According to r²SCAN+rVV10, the (112) surface of NbNOF6 (P-1) has a surface energy of 0.19 J/m^2.

According to r2SCAN, Ga4ON3 (P-43m) has a ΔHf of -0.70 eV atom⁻¹.

At the Ziman's formula (on r²SCAN's electron-phonon coupling, with PBEsol's spin-orbit correction) level, Th5Sn3B (thorium tin boride) (P63/mcm) (spin-orbit: if heavy) shows a r2SCAN phonon-limited temperature coefficient of resistivity α at 300 K with any correction for spin-orbit coupling of 0.352 % per K.

At the PBEsol level, W2MoO7F2 (C2/m) shows a shear modulus of 93 GPa and a Young modulus of 239 GPa.

At the r2SCAN level, CsAgF2 (cesium silver fluoride) (P4/mmm) shows a density of 5.44 g/cm3, an energy above the convex hull of competing phases of 47 meV per atom and a cohesive energy Ec of 3.32 eV atom⁻¹.

According to HSE06, on the structure from r²SCAN+U, Rh11VO18 (P3) has an electronic dielectric constant of 8.52.

At the revTPSS level, Sc4PtAu3 (Im-3m) shows a total magnetic moment per atom of 0.00 μ_B/atom.

At the isotropic Eliashberg theory in r²SCAN level, Y3CN (Imm2) (spin-orbit: if heavy) shows a Tc (iso. Eliashberg, r2SCAN, incl. any SOC correction) of 0.0 K.